- CsCl-type YbMg: r²SCAN calculated band gap 0.00 eV
- Ag2BeSnS4 (I-4): HSE06+D3 calculated band gap 2.22 eV
- monoclinic CsBi<sub>5</sub>S<sub>8</sub> (C2/m, #12): HSE calculated band gap 1.51 eV
- triclinic RbCdGeAs<sub>2</sub> (P-1, #2): r2SCAN+rVV10 calculated band gap 1.04 eV
- rhombohedral La<sub>7</sub>CuBr<sub>12</sub> (R-3, #148): HSE calculated band gap 0.00 eV
- trigonal PbMg<sub>2</sub>F<sub>6</sub> (P-31m, #162): HSE calculated band gap 6.68 eV
- Mg18Hg17BeS36 (C2): r²SCAN calculated band gap 1.58 eV
- trigonal Hg<sub>5</sub>SeS<sub>4</sub> (P3m1, #156): HSE calculated band gap 0.08 eV
- orthorhombic K<sub>2</sub>(NO<sub>2</sub>)(NO<sub>3</sub>) (Ima2, #46): HSE calculated band gap 4.19 eV
- tetragonal Y<sub>7</sub>OsPd<sub>40</sub>Sn<sub>8</sub> (I4/mmm, #139), non-spin-polarized: r²SCAN calculated band gap 0.00 eV
- rhombohedral Cu<sub>2</sub>MgP<sub>2</sub>S<sub>6</sub> (R3, #146): HSE06+D3 calculated band gap 3.76 eV
- orthorhombic K<sub>2</sub>PdS<sub>2</sub> (Immm, #71): HSE calculated band gap 2.26 eV